Simulation summary

[optB88-vdW] IrSn [R-3m]: isotropic aggregate VS = 1.800 km s⁻¹, Debye characteristic temperature from elastic data = 228.1 K
[AM05] trigonal MgLaNi₂Sb₂ [P3̄m1, No. 164], on the lattice of MgLaNi2As2: near-Fermi-level density of states (DOS, window half-width ≈ 0.2 eV) = 0.479 states/eV per atom
[r2SCAN] tetragonal CoPd [P4/nmm, No. 129]: net magnetization = 1.15 Bohr magnetons per atom [measured: CoPd (Fm-3m): saturation moment per atom 1.16 μB (extrapolated to 0 K and infinite field, magnetic induction)]
[BLYP] tetragonal Co₄PtPd₂Ni₃ [P4mm, No. 99]: near-Fermi-level density of states (DOS, window half-width ≈ 0.2 eV) = 1.306 states/eV per atom, degree of spin polarisation around EF = -72.19 %, maximum atom-resolved spin moment = 1.774 Bohr magnetons